DFT results

With r2SCAN, we obtain for La4Ag3Sn (space group I4/mmm, no. 139) a site-averaged La spin moment (incl. induced contributions) of 0.18 μ_B.

With r2SCAN, we obtain for HfMnIrAl (space group I-4m2, no. 119) a site-averaged Mn spin moment (incl. induced contributions) of 4.13 μ_B.

With r²SCAN+U+rVV10, we obtain for NaMn2InCl6 (space group C2/c, no. 15) a site-averaged Mn spin moment (incl. induced contributions) of 5 μ_B.

With r²SCAN+U, we obtain for K2RaMnV2O8 (space group P-3m1, no. 164) a site-averaged Mn spin moment (incl. induced contributions) of 5 μ_B.

With r2SCAN, we obtain for Na4Y3CrS8 (space group R-3m, no. 166) a site-averaged Cr spin moment (incl. induced contributions) of 3 μ_B.

With r2SCAN, we obtain for Sr3CaMn2O5S2 (space group I-4m2) a site-averaged Mn spin moment (incl. induced contributions) of 4 μ_B.

Calculations on MgMnB14 (space group Imma, no. 74) with r2SCAN yield a site-averaged Mn spin moment (incl. induced contributions) of 4.6 μ_B.

With r²SCAN+U, we obtain for FeAs2O6 (space group C2/m, no. 12) a site-averaged Fe spin moment (incl. induced contributions) of 4 μ_B.

With r²SCAN+U, we obtain for AcFeTeO6 (space group P-31c, no. 163) a site-averaged Fe spin moment (incl. induced contributions) of 5 μ_B.

With r2SCAN, we obtain for Pd7Pt (space group Fm-3m, no. 225) a site-averaged Pt spin moment (incl. induced contributions) of 0.41 μ_B.

Calculations on Sr2FeO4 (space group I4/mmm) with r2SCAN yield a site-averaged Fe spin moment (incl. induced contributions) of 3.8 μ_B.

With r²SCAN+U, we obtain for CuMgMn3O8 (space group C2/m) a site-averaged Cu spin moment (incl. induced contributions) of 1 μ_B.

With r2SCAN, we obtain for SrNiRu2O8 (space group C2/m, no. 12) a site-averaged Ni spin moment (incl. induced contributions) of 1.56 μ_B and a site-averaged Ru spin moment (incl. induced contributions) of 1.76 μ_B.

With r²SCAN+rVV10, we obtain for CsGdS2 (space group P6_3/mmc, no. 194) a site-averaged Gd spin moment (incl. induced contributions) of 7 μ_B.

Calculations on PbMn(PO4)2 (space group C2/m, no. 12) with r²SCAN+U yield a site-averaged Mn spin moment (incl. induced contributions) of 3 μ_B.

Calculations on Gd2O2(SO4) (space group C2/c) with r2SCAN yield a site-averaged Gd spin moment (incl. induced contributions) of 7 μ_B.

With r2SCAN, we obtain for RaMnSbF (space group P4/nmm, no. 129) a site-averaged Mn spin moment (incl. induced contributions) of 4.68 μ_B.

Calculations on ScCoBN (space group P4/nmm, no. 129) with r2SCAN yield a site-averaged Co spin moment (incl. induced contributions) of 0.10 μ_B.

With r2SCAN, we obtain for CrCo3 (space group I4/mmm) a site-averaged Cr spin moment (incl. induced contributions) of 2.99 μ_B.

With r2SCAN, we obtain for RbIrPoO6 (space group P312) a site-averaged Ir spin moment (incl. induced contributions) of 2 μ_B.

Calculations on FrGdW2O8 (space group C2/c) with r²SCAN+U yield a site-averaged Gd spin moment (incl. induced contributions) of 7 μ_B.

Calculations on Na2CoGa2O6 (space group C2/m, no. 12) with r²SCAN+U yield a site-averaged Co spin moment (incl. induced contributions) of 1 μ_B.

Calculations on Y2CoPt (space group Amm2) with r2SCAN yield a site-averaged Co spin moment (incl. induced contributions) of 0.96 μ_B.

Calculations on high-temperature clinopyroxene LiCrSi2O6 with r²SCAN+U yield a site-averaged Cr spin moment (incl. induced contributions) of 3 μ_B.